Q: What does LAK on r2SCAN geometries give for an O atom (of a hydroxyl; neighbours Ga at 1.87 Å (which has 4 O), Ga at 2.11 Å (6 O), Ga at 2.22 Å (5 O); H at 1.008 Å; 1.01 Å from the defect) at an O vacancy holding two H (charge +2; as one H on metal and a hydroxyl; the missing O was bonded to 1 In and 2 Ga; nearest metals Ga at 1.6 Å, Ga at 2.0 Å, In at 2.6 Å, Ga at 3.2 Å and Ga at 3.3 Å) in a-In–Ga–Zn–O with cation ratio In:Ga:Zn = 1:4:1 (remark: such values missed their lab check; a learned potential made the glass; the sign means little, as η is near 1)?
A: The ¹⁷O C_Q is 4.18 MHz and the asymmetry parameter η of the electric field gradient tensor is 0.95.

Task: estimate the RPBE + harmonic transition-state theory on rescaled r2SCAN geometries and vibrations result for interstitial fluorine (F(i)) diffusion in TaN (tantalum nitride) (#189) (migration through the N site with F kicking out its occupant, direction of minimum diffusivity, (001) in-plane) (remark: not checked against measurements; a lower path may have been missed).
Answer: log₁₀[D(100 °C)/(m² s⁻¹)] -61.1, log₁₀[D(400 °C)/(m² s⁻¹)] -36.6, log₁₀[D(800 °C)/(m² s⁻¹)] -25.3, effective activation energy of diffusivity, −kB d(ln D)/d(1/T), at 400 °C 4.07 eV and log₁₀[D₀/(m² s⁻¹)] at 400 °C -6.2